According to PBEsol+DMFT, MoWSi3C5 [R3m] (-1.5% biaxial strain in the (0001) plane) has a largest persistent d-electron local moment in the paramagnet of 0.138 Bohr magnetons, a maximum instantaneous local moment of a d shell of 1.735 Bohr magnetons and a quasiparticle mass enhancement of 1.046. According to DFT-r2SCAN, Ga3B4As4Sb3 [R3m] has a volume per atom of 19.4 A^3/atom. According to DFT-HSE06, Sc3RhGaAl2SnGe [Imm2] has a calculated energy band gap of 0.00 eV. At the DFT-HSE06 level, Pd4ZrTi2Ge2Si2 [Immm] shows a volume per atom of 15.5 A^3/atom. According to PET-OMAD-S (machine-learned potential), the Mg-Zn-In-Al compound MgZnInAl2 [I4mm] (remark: without LO-TO splitting) has a highest optical phonon frequency at Γ of 297 cm^-1. According to DFT-r2SCAN, lanthanum nickel phosphide (La2Ni4P3) [I-4m2] has an E_form of -1.01 eV per atom. At the HSE06+D3(BJ) level, Hf2SnSSe5 [P3m1] shows a calculated direct gap Eg,dir of 1.792 eV. According to PBEsol+DMFT, the Co-Zn compound Co3Zn4 [R-3m] has a largest persistent d-electron local moment in the paramagnet of 1.479 Bohr magnetons, a maximum instantaneous local moment of a d shell of 1.772 Bohr magnetons and a quasiparticle mass enhancement of 4.470. At the PET-OMat-S (machine-learned potential) level, the Gd-Co-Zn compound Gd3Co2Zn [P4/mmm] shows an E_form of -0.19 eV per atom. At the MACE-MPA-0 (machine-learned potential) level, the Fe-Ru-Co compound FeRuCo16 [C2/m] (remark: without LO-TO splitting) shows a highest optical phonon frequency at Γ of 226 cm^-1. According to DFT-r2SCAN, magnesium mercury zinc telluride (Mg2Hg3Zn2Te7) [R3m] (-2.25% biaxial strain in the (10-10) plane) has an energy difference ΔE with respect to the unstrained lattice of 7.335 meV atom⁻¹ and an avg. in-plane stress (+ = tension) of -1.568 GPa. At the BLYP level, titanium ruthenium nickel arsenide (Ti2RuNiAs2) [I-42d] shows a directionally averaged hole effective mass (harmonic mean) of 0.635 m0.